{"compound": "trigonal WMoS2Te2", "space_group": "P3m1", "system": "vanadium-on-tungsten substitution, site fraction 1/4", "method": "rev-vdW-DF2", "theoretical E_gap (HOMO-LUMO) [eV]": 0.000}
{"compound": "rhombohedral TiHfCN (11-20)", "space_group": "R3m", "system": "6.3-Å-thick slab", "method": "r²SCAN", "E_vac − EF [eV]": 3.31}
{"compound": "rhombohedral InPbTe2", "space_group": "R-3m", "system": "tin-on-indium substitution (Sn_In), site fraction 1/7", "method": "SevenNet-l3i5 (machine-learned potential)", "ΔE_sub [eV]": -0.02}
{"compound": "rhombohedral GaAlPSb (11-20)", "space_group": "R3m", "system": "6.2-Å-thick slab", "method": "LDA", "E_vac − E_VBM [eV]": 5.11}
{"compound": "wurtzite CuCl (11-20)", "system": "3.7-Å-thick slab", "method": "HSE06", "E_vac − E_CBM [eV]": 2.64}
{"compound": "L12 Pd3Fe (111)", "system": "6.6-Å-thick slab", "method": "PBEsol", "average nearest-neighbour interatomic distance [angstrom]": 2.652, "slab thickness between the outermost nuclei [angstrom]": 4.412, "min. internuclear distance [angstrom]": 2.620}
{"compound": "PdSbSe", "space_group": "P213", "system": "(001) surface, 12.6 Å film", "experiment": "bulk PdSbSe (phase not stated): band gap = 0 eV (a metal, no gap)", "method": "r²SCAN+rVV10", "theoretical band gap Eg [eV]": 0.00}
{"compound": "monoclinic HfPtS2Te2", "space_group": "Pm", "system": "freestanding sheet, number of layers: 1", "method": "rev-vdW-DF2", "energy of cleavage [J/m²]": 0.45}
{"compound": "wurtzite AlN", "space_group": "P63mc", "system": "(11-20) surface, 7.8 Å film", "method": "LDA", "remark": "doubtful: it includes the strain energy of another functional's geometry", "surface formation energy [J/m²]": 2.53}
{"compound": "monoclinic Zn3S2Se", "space_group": "Cm", "system": "phosphorus-on-selenium substitution (P_Se) (site 2 of 2), site fraction 1/6", "method": "r²SCAN", "remark": "doubtful: it includes the strain energy of another functional's geometry", "ΔE_sub [eV]": 2.14}
{"compound": "YLuF6", "space_group": "P2/m", "system": "Zr substituting for Y, 1 in 4", "method": "PBEsol", "total magnetic moment per cell [μB]": 0.997, "largest single-site spin moment (m_max) [μB]": 0.735}
{"compound": "Ba2ZrTiO6", "space_group": "Fm-3m", "system": "neutral Ba vacancy, 40-atom cell", "method": "PBE", "remark": "doubtful: the moment doesn't fit the electron count, so bands are partly filled on this k-mesh", "total magnetic moment per cell [μB]": 0.645, "largest single-site spin moment (m_max) [μB]": 0.037}